DFT results

optB88-vdW//rev-vdW-DF2 run on cyclic adsorbate cyclo[C(CH2CH3)CH2CH2CH2CHCH] on a Ru(10-11) slab (remark: the same calculation in rev-vdW-DF2 missed its lab check) finished: formation energy (against CH4(g) and H2(g)) = 4.81 eV
PBE0-D3(BJ)//ωB97X-D3(BJ) run on gas-phase reaction SiCl3(CH2CH2CH3) + Si(O)(OSiH3)2 → SiCl(OSiH3)2(OSiCl2(CH2CH2CH3)), second reactant: a molecular model of a silanone, which is an Si=O; surface modeled: silica (remark: not checked against measurements) finished: reaction enthalpy at 298 K = -323.9 kJ/mol
r2SCAN ΔSCF run on a-GaZnO (Ga:Zn = 1:1), Zn atom (with a share of the trapped electrons; neighbours O at 1.94, 2.03 and 2.20 Å; nearest metal Ga at 2.57 Å; 1.75 Å from the defect) at an O vacancy (charge 0; the missing O was bonded to 2 Ga and 2 Zn; nearest metals Zn at 1.7 Å, Ga at 1.8 Å, Ga at 1.8 Å, Zn at 2.6 Å and Zn at 3.1 Å) (remark: not checked against measurements; a learned potential made the glass) finished: core-level Zn 2p binding-energy shift (relative to its element's mean in the defect-free film) = 0.40 eV
HSE06 + one-dimensional multiphonon theory run on beta-trisilicon tetranitride, P on the N site, N site type: 3 × Si at mean 1.73 Å, spin polarization 0 μB at q = +2 and 1 μB at q = +1 (remark: one charge is never the lowest (negative U); other routes probably dominate; depends on where the coupling is taken; such values missed their lab check badly, and real capture can be far faster) finished: direct multiphonon capture cross-section at 300 K (electron capture at charge +2) = 8.1e-21 cm², direct multiphonon capture cross-section at 150 K (electron capture at charge +2) = 1e-20 cm², direct multiphonon capture cross-section at 450 K (electron capture at charge +2) = 1.2e-20 cm², direct multiphonon capture coefficient at 300 K (electron capture at charge +2) = 1.1e-13 cm³/s, activation energy of the capture cross-section near 300 K (electron capture at charge +2) = 0.01 eV
harmonic transition-state theory on r2SCAN+rVV10//rev-vdW-DF2 run on elementary step CH2C(O)CHCHCHCH* + O* → CHCHCHCHC(CH)O* + OH* on Ir(211) (remark: the same calculation in rev-vdW-DF2 missed its lab check on barriers; a much lower path may exist) finished: log10 of the forward rate constant in s⁻¹ (200 °C, per site at unit coverages) = -5.1, log10 of the forward rate constant in s⁻¹ (300 °C, per site at unit coverages) = -1.8, log10 of the forward rate constant in s⁻¹ (400 °C, per site at unit coverages) = 0.4, log10 of the backward rate constant in s⁻¹ (300 °C, per site at unit coverages) = -3.1
B2GP-PLYP-D3(BJ)//ωB97X-D3(BJ) run on removal of NH2 from gaseous H2NCH2CH2NH2 to leave NH2CH2CH2, parent molecule: ethylenediamine (remark: not checked against measurements) finished: bond dissociation energy at 0 K = 3.55 eV
r2SCAN+rVV10 run on a-SiO2 with CH3 bonded to surface Si at 4.1 groups/nm², surface C atom (bonded to 3 H, and to O of the adsorbate; 1.2 Å below the adsorbate-free surface's top heavy atom) beside reacted atomic O (turned into CH3O (with CH3 from the slab, on Si)), θ = 0.69 nm⁻² (remark: one small patch, and a learned potential made the glass; other products may be lower) finished: bond length C-H = 1.09 Å, bond length C-O (to the adsorbate) = 1.42 Å
r2SCAN meta-GGA run on interstitial Cl in amorphous InGaZnO4, charge -1, as a chloride ion, with Cl bonded to In at 2.58 Å (remark: a learned potential made the glass) finished: highest harmonic wavenumber of the defect's atoms, with the host held = 224 cm-1, Bader charge of that Cl = -0.70 e